Q: What does r²SCAN give for GdPdCd (space group P-62m)?
A: The Cd 4d orbital occupancy per atom is 9.9 and the cadmium 4d band centre (filled states only, Fermi level at zero) is -9.03 eV.

Task: estimate the r²SCAN result for Sr3Au4Zn2 (space group C2/m).
Answer: Au 5d orbital occupancy per atom 9.8, gold 5d band centre (filled states only, Fermi level at zero) -4.72 eV, Zn 3d orbital occupancy per atom 10 and zinc 3d band centre (filled states only, Fermi level at zero) -7.55 eV

Q: What does r²SCAN give for Y3Co7Al2 (space group R-3m)?
A: The Y 4d orbital occupancy per atom is 2.3, the yttrium 4d band centre (filled states only, Fermi level at zero) is -2.31 eV, the Co 3d orbital occupancy per atom is 7.8, the cobalt 3d band centre (filled states only, Fermi level at zero) is -2.23 eV, the Al 3p orbital occupancy per atom is 2.4 and the aluminum 3p band centre (filled states only, Fermi level at zero) is -3.34 eV.

Q: What does r2SCAN+rVV10 give for C7H14BiNO2S2 (space group P21)?
A: The S 3p orbital occupancy per atom is 4.3 and the normalized first moment of the occupied S 3p projected density of states about the VBM is -1.81 eV.

Task: estimate the r²SCAN result for MoNiPt2 (space group Pmmn).
Answer: Mo 4d orbital occupancy per atom 5.2, molybdenum 4d band centre (filled states only, Fermi level at zero) -3.48 eV, Ni 3d orbital occupancy per atom 8.8, nickel 3d band centre (filled states only, Fermi level at zero) -1.89 eV, Pt 5d orbital occupancy per atom 8.8 and platinum 5d band centre (filled states only, Fermi level at zero) -4.35 eV

Q: What does r2SCAN+U give for W2O5 (space group P2/m)?
A: The W 5d orbital occupancy per atom is 3.3, the tungsten 5d band centre (filled states only, Fermi level at zero) is -5.95 eV, the O 2p orbital occupancy per atom is 4.9 and the oxygen 2p band centre (filled states only, Fermi level at zero) is -5.73 eV.

Q: What does r2SCAN+rVV10 give for C11H21N3 (space group Cc)?
A: The C 2p orbital occupancy per atom is 2.8, the normalized first moment of the occupied C 2p projected density of states about the VBM is -6.10 eV, the H 1s orbital occupancy per atom is 0.6, the normalized first moment of the occupied H 1s projected density of states about the VBM is -6.04 eV, the N 2p orbital occupancy per atom is 3.4 and the normalized first moment of the occupied N 2p projected density of states about the VBM is -5.08 eV.

Task: estimate the r²SCAN result for CaPt3 (space group R-3m).
Answer: Pt 5d orbital occupancy per atom 9.1 and platinum 5d band centre (filled states only, Fermi level at zero) -3.31 eV